Simulation summary

DFT (PBEsol) gives Sn3SiGe4 [Cm] (-2.25% uniaxial strain along [010]) a longest Ge bond length in the first coordination shell of 2.650 Å and a strain averaged over the two transverse directions of 0.638 %. DFT (PBE) gives SnGeO<sub>2</sub>S<sub>2</sub> [Cmmm, No. 65] (at 4 GPa) a longest Ge bond length in the first coordination shell of 1.992 Å and a volumetric change of -3.752 %. rev-vdW-DF2 gives orthorhombic germanium(II) sulfide (+2% biaxial strain in the (100) plane) a longest Ge bond length in the first coordination shell of 2.485 Å and a lattice strain Δd/d<sub>0</sub> of the (100) planes of -0.900 %. DFT (PBE) gives V<sub>3</sub>GeTe<sub>5</sub>Se [Fmm2, No. 42] a longest Ge bond length in the first coordination shell of 3.030 Å. DFT (PBE) predicts that GeSi<sub>2</sub>N<sub>4</sub> [Cc, No. 9] (-0.5% biaxial strain in the (010) plane) has a longest Ge bond length in the first coordination shell of 1.867 Å and a lattice strain Δd/d<sub>0</sub> of the (010) planes of 0.293 %. DFT (PBE) gives ordered Si<sub>0.5</sub>Ge<sub>0.5</sub> [Pmma, No. 51] (-2.4% biaxial strain in the (100) plane) a longest Ge bond length in the first coordination shell of 2.452 Å and a lattice strain Δd/d<sub>0</sub> of the (100) planes of 1.221 %. DFT (PBEsol) predicts that AuCu<sub>3</sub>Ge<sub>4</sub> [P2/m, No. 10] (-3% uniaxial strain along [100]) has a longest Ge bond length in the first coordination shell of 2.652 Å and a strain averaged over the two transverse directions of 0.860 %. DFT (PBE) predicts that ZnGePAs [I212121] (-2% uniaxial strain along [010]) has a longest Ge bond length in the first coordination shell of 2.453 Å and a strain averaged over the two transverse directions of 0.637 %. DFT (PBEsol) predicts that Ge<sub>2</sub>SiN<sub>4</sub> [Cc, No. 9] (at 16 GPa) has a longest Ge bond length in the first coordination shell of 1.836 Å and a volumetric change of -6.511 %. DFT (PBE) gives ordered Ge<sub>0.5</sub>Si<sub>1.5</sub>C<sub>3</sub> [Cm, No. 8] (-1% biaxial strain in the (001) plane) a longest Ge bond length in the first coordination shell of 2.425 Å and a lattice strain Δd/d<sub>0</sub> of the (001) planes of 0.667 %. DFT (PBEsol) gives RuNi3Ge2Si2 [Pm] (-2% biaxial strain in the (001) plane) a longest Ge bond length in the first coordination shell of 2.664 Å and a lattice strain Δd/d<sub>0</sub> of the (001) planes of 1.975 %. DFT (PBEsol) gives Y<sub>2</sub>Re<sub>4</sub>SiGeC<sub>2</sub> [Amm2, No. 38] (+1.6% biaxial strain in the (001) plane) a longest Ge bond length in the first coordination shell of 2.547 Å and a lattice strain Δd/d<sub>0</sub> of the (001) planes of -1.339 %. DFT (PBE) gives ordered NiGe<sub>0.5</sub>Si<sub>0.5</sub> [Pmn2<sub>1</sub>, No. 31] (+1% uniaxial strain along [100]) a longest Ge bond length in the first coordination shell of 2.784 Å and a strain averaged over the two transverse directions of -0.369 %. DFT (PBEsol) predicts that ordered Zr<sub>0.5</sub>Ti<sub>0.5</sub>Ge [Pmmn, No. 59] (at 9 GPa) has a longest Ge bond length in the first coordination shell of 2.833 Å and a volumetric change of -6.287 %. DFT (PBEsol) predicts that In<sub>2</sub>GeSiO<sub>7</sub> [Cm, No. 8] (+0.8% biaxial strain in the (100) plane) has a longest Ge bond length in the first coordination shell of 1.766 Å and a lattice strain Δd/d<sub>0</sub> of the (100) planes of -0.870 %. DFT (PBEsol) predicts that ordered Ge<sub>0.75</sub>Si<sub>0.25</sub>O<sub>2</sub> [Cmmm, No. 65] (+3% biaxial strain in the (001) plane) has a longest Ge bond length in the first coordination shell of 1.998 Å and a lattice strain Δd/d<sub>0</sub> of the (001) planes of -1.592 %. DFT (PBEsol) gives ZrVSiGe [Pmm2] (at 10 GPa) a longest Ge bond length in the first coordination shell of 3.020 Å and a volumetric change of -6.051 %. DFT (PBEsol) predicts that MnP-type nickel monogermanide (+2% biaxial strain in the (001) plane) has a longest Ge bond length in the first coordination shell of 2.476 Å and a lattice strain Δd/d<sub>0</sub> of the (001) planes of -2.455 %. DFT (r2SCAN) gives W<sub>3</sub>Ge<sub>2</sub>Si<sub>4</sub> [Cm, No. 8] (+1.5% biaxial strain in the (001) plane) a longest Ge bond length in the first coordination shell of 2.722 Å and a lattice strain Δd/d<sub>0</sub> of the (001) planes of -0.683 %. DFT (r2SCAN) gives ordered NiSi<sub>0.25</sub>Ge<sub>0.75</sub> [Pm, No. 6] (-1% uniaxial strain along [010]) a longest Ge bond length in the first coordination shell of 2.791 Å and a strain averaged over the two transverse directions of 0.365 %.